At the PBE+D3(BJ) level, rhombohedral ZnGeBr6 (R3) shows a C33 of 22.42 GPa, a C44 of 4.69 GPa and a VRH Poisson's ratio of 0.271.
At the HSE06 level, cubic AlGa3N4 (Pm-3m) shows a computed E_g of 2.22 eV. Measurements on Al0.25Ga0.75N (alloy, amorphous) find an optical gap of 4.1 eV (film, from transmission cutoff near 300 nm, UV-visible transmission).
According to HSE06@PBE, B1 barium selenide has a computed direct band gap of 2.977 eV. In experiments on it, the smallest direct gap is 3.66 eV (NaCl type, single crystal, 2 K, direct gap at X point).
At the PET-OMAD-S (machine-learned potential) level, Cd substituting for Ga (site 2 of 4) in Ga6P5N (Cm) (1 in 18) shows a substitution energy of 0.65 eV.